First-principles data

Within r2SCAN meta-GGA, AlCuTi₄N₂ in #187 is found to have a density of states within about 0.2 eV of the Fermi energy of 0.503 states/eV per atom.
Within HSE06 hybrid DFT, AlGaZnS₄ in #82 is found to have a calculated E_gap of 4.07 eV.